Calculated properties

Q: What does r2SCAN meta-GGA give for a Ga atom (bonded to 5 O; 2.51 Å from the defect) at interstitial H (charge +1; as a hydroxyl; nearest metals Ga at 2.5 Å, In at 2.8 Å, In at 2.9 Å, In at 3.0 Å and In at 3.0 Å) in underdense amorphous InGaZnO4 of density 4.75 g/cm³ (remark: such values missed their lab check; a learned potential made the glass; includes a lasting rearrangement of the glass)?
A: The ⁷¹Ga quadrupole coupling constant (C_Q) is -11.0 MHz and the EFG asymmetry parameter η is 0.51.